First-principles data

With MACE-MPA-0 (machine-learned potential), we obtain for ZnLa2Si [Pmc21] a lowest q = 0 optical phonon frequency ν_opt (minus sign if imaginary) of 56.63 cm-1.

With rVV10, we obtain for nickel perrhenate [P-3m1] (biaxially strained by +3% in the (0001) plane, cell otherwise fixed) a lowest q = 0 optical phonon frequency ν_opt (minus sign if imaginary) of 30.84 cm-1.

With rVV10, we obtain for PbSn2GeSe8 [P2/m] (+4.5% [100]/[010] shear strain) a lowest q = 0 optical phonon frequency ν_opt (minus sign if imaginary) of -46.62 cm-1.

With r²SCAN, we obtain for Ga2Co2LaB [P4/mmm] (+2.25% [100]/[001] shear strain) a lowest q = 0 optical phonon frequency ν_opt (minus sign if imaginary) of 110.6 cm-1.

With PET-OMAD-S (machine-learned potential), we obtain for hexagonal diamond silicon [P63/mmc] ((11-20) plane strained biaxially by -1%) a lowest q = 0 optical phonon frequency ν_opt (minus sign if imaginary) of 79.31 cm-1.

With HSE06, we obtain for AlYSc2N4 [P4mm] (in the unit cell of Sc2InAlN4) a lowest q = 0 optical phonon frequency ν_opt (minus sign if imaginary) of -169.9 cm-1.

With HSE06, we obtain for ZnCuIrBa [R3m] a lowest q = 0 optical phonon frequency ν_opt (minus sign if imaginary) of 46.14 cm-1.

With SevenNet-0 (machine-learned potential), we obtain for PtIr5 [Cmmm] a lowest q = 0 optical phonon frequency ν_opt (minus sign if imaginary) of 39.47 cm-1.